First-principles data

## Gd₅N (space group R3̄m)
r2SCAN+rVV10 results
shear modulus: 21 GPa
Young's modulus (Y): 56 GPa

## AgMnF₄ (space group P2₁/c)
r2SCAN (on a learned potential's structures, which DFT didn't relax again where its forces were small, with any size correction from that potential's own relaxations) results
remark: here with no correction for the supercell's size
fluorine vacancy migration energy for three-dimensional diffusion: 0.509 eV

## MgHgZn₂S₄ (space group I4̄2m), (001) slab
r2SCAN+rVV10 results
surface formation energy: 0.82 J m-2

## KCu₂VS₄ (space group Ama2), point defect Ni_Cu
the study of a defect (r2SCAN, against HSE06's band edges) results
ΔEf of the defect at midgap under optimal growth conditions for its formation: 0.08 eV

## Mg₃O₂(OH)₂ (space group P3̄m1)
r2SCAN+rVV10 results
compression modulus: 90 GPa

## ThUCu₄Si₄ (space group P4/mmm), neutral point defect Va_Cu, μ_Cu at the Cu-rich limit
r²SCAN results
defect formation enthalpy ΔHf: 1.04 eV

## Y4Ni4Ga (space group C2/m)
r²SCAN results
formation energy per atom: -0.46 eV/atom

## Mg8CdIr7F48 (space group R-3)
r²SCAN results
remark: the magnetic order is undecided
magnetic moment: 0.14 Bohr magnetons per atom

## crednerite (CuMnO₂), (100) slab
r2SCAN+U results
surface formation energy: 0.43 J m-2

## hexagonal GaS
HSE06 results
calculated band gap: 2.30 eV
observed: band gap 2.5 eV

## GdCuO₂ (space group R3̄m)
r2SCAN+U results
magnetic moment: 0.00 Bohr magnetons per atom

## AgHgBr₃ (space group C2/m), (001) slab
r2SCAN+D4 results
remark: perhaps lowered by a distortion
surface formation energy: 0.15 J m-2

## TiRh₂Sn₂ (space group Pmmn), (011) slab
r²SCAN results
vacuum work function: 4.55 eV

## CdAlAsS (space group R3m)
r²SCAN results
formation energy per atom: -0.75 eV/atom

## BaIn₄Te₇ (space group Pmn2₁)
r2SCAN+rVV10 results
shear modulus: 5 GPa
Young's modulus (Y): 14 GPa

## Cu₄CdZnSi₂S₈ (space group P4̄2m)
HSE06 results
calculated band gap: 2.40 eV